{"formula": "Ag3GeF9", "sg": "C2/c, monoclinic", "xc": "DFT (r2SCAN)", "hole mass (at 10° from [10−1]) [m_e]": 5.6, "hole mass (along b) [m_e]": 13, "hole mass (at 5° from [101]) [m_e]": 38}
{"formula": "NbO(PO4)", "sg": "Pnma, orthorhombic", "xc": "DFT (r2SCAN)", "hole mass (along b) [m_e]": 1.3, "hole mass (along c) [m_e]": 3.6, "hole mass (along a) [m_e]": 5.5}
{"formula": "calcium zinc manganese oxide (Ca3ZnMnO6)", "sg": "R-3c, rhombohedral", "xc": "r2SCAN+U", "hole mass (in the ab plane) [m_e]": 6.4, "hole mass (along c) [m_e]": 2.2}
{"formula": "Ca2VN3", "sg": "Cmc21", "xc": "DFT (r2SCAN)", "hole mass (along c) [m_e]": 1.6, "hole mass (along b) [m_e]": 3.3, "hole mass (along a) [m_e]": 6.9}
{"formula": "C12H17NO7", "sg": "C2", "xc": "r2SCAN+rVV10", "hole mass (along b) [m_e]": 36}
{"formula": "BaPuS3", "sg": "Pnma", "xc": "r2SCAN+rVV10", "hole mass (along a) [m_e]": 1.2, "hole mass (along c) [m_e]": 1.7, "hole mass (along b) [m_e]": 4.2}
{"formula": "TcCl2F2", "sg": "Immm, orthorhombic", "xc": "r2SCAN+rVV10", "hole mass (along c) [m_e]": 2.1, "hole mass (along b) [m_e]": 2.8, "hole mass (along a) [m_e]": 3.1}
{"formula": "ThFeAsN", "sg": "P4/nmm", "xc": "DFT (r2SCAN)", "hole mass (in the ab plane) [m_e]": 0.45, "hole mass (along c) [m_e]": 14}